Simulation summary

compound  symmetry  functional  remark  energy relative to the R-3m phase [meV per atom]
Mg3ZnO4  Cmmm  rigid-ion Morse (force field)  -  0.45
cadmium dichloride  #115  PBE  doubtful: it includes the strain energy of another functional's geometry  49.72